PBEsol at r2SCAN's lattice predicts that a N dopant on an O site neighboring a Ba dopant on a Hf site in baddeleyite-type hafnium(IV) oxide (C1-symmetric defect at the 3-fold O site, q = +3) has a ⟨d(N–O)⟩ over 2 O neighbors of the defect N of 1.268 angstrom.